Crystal & Space group & Case & Functional & Cell volume per atom [A^3/atom] \\
\hline
PbBeZn2Te4 & #156 & - & PET-MAD-S 1.6 (machine-learned potential) & 30.6 \\
CaLaZn & #107 & -0.8% [100] uniaxial strain & MACE-MPA-0 (machine-learned potential) & 30.9 \\
Fe2Co7Pt3 & Cm & - & DFT-PBEsol & 11.9 \\
CsK3S2 & Ibam & - & MACE-MPA-0 (machine-learned potential) & 37.7 \\